Calculated properties

pristine (-111) facet of m-HfO2, F atom (bonded to Xe, and to Hf of the surface) of intact adsorbed XeF2, surface concentration Γ = 0.76 nm⁻² / r2SCAN on r2SCAN+rVV10 geometries (remark: at best metastable, as a reacted form is lower) / ground-state q_Bader(F): -0.67 e